Simulation summary

r2SCAN molecular dynamics predicts that one impact of a neutral 25 eV Ar atom on amorphous HfO2 with 6.7 OH per nm² (incident along the normal, on a line that passes 1.81 Å from H 0.8 Å below the top and 1.95 Å from O 1.2 Å below the top, slab at 0 K, depths below the host's highest atom, negative above it) (remark: the total energy wasn't well conserved; one trajectory, not a mean; a learned potential made the glass) has a potential energy gained by the system at time 37.6 fs of 6.71 eV, a potential energy gained by the system at time 45.9 fs of 9.50 eV, a potential energy gained by the system at time 53.4 fs of 13.31 eV, a potential energy gained by the system at time 77.4 fs of 7.69 eV, a potential energy gained by the system at time 113.4 fs of 8.50 eV and a potential energy gained by the system at time 140.4 fs of 7.51 eV.
r2SCAN molecular dynamics gives one impact of a neutral 25 eV Ar atom on (100) face of TiN with no adsorbed species (polar angle 0°, impact parameter 1.08 Å relative to the outermost N and 1.12 Å relative to Ti 0.2 Å below the top, 0 K, depth referenced to the highest host atom (negative above)) (remark: one trajectory, not a mean) a potential energy gained by the system at time 1.2 fs of -0.03 eV, a potential energy gained by the system at time 7.1 fs of -0.03 eV, a potential energy gained by the system at time 13 fs of 0.18 eV, a potential energy gained by the system at time 19 fs of 1.70 eV, a potential energy gained by the system at time 25.5 fs of 8.06 eV and a potential energy gained by the system at time 30.4 fs of 13.82 eV.